Computed values

| crystal | symmetry | system | theory | remark | result |
|---|---|---|---|---|---|
| Sn<sub>3</sub>Cu<sub>2</sub> | R-3c | (0001) face, t<sub>film</sub> = 7.9 Å | DFT (LDA) | doubtful | density of states within about 0.2 eV of the Fermi level 0.631 states/eV per atom |
| KCs<sub>4</sub>H<sub>5</sub> | R-3m | - | DFT-PBEsol | without LO-TO splitting | top optical phonon 724 cm⁻¹ |